Computed values

WC run on ordered Al₀.₅Ga₁.₅S₂Te in Cm finished: energy relative to the composition-weighted average of Ga₂S₂Te and Al₂S₂Te in their I41md forms = 0.090 meV per atom
WC run on ordered Al₁.₅Ga₀.₅S₂Te in Cm finished: energy relative to the composition-weighted average of Ga₂S₂Te and Al₂S₂Te in their I41md forms = -0.121 meV per atom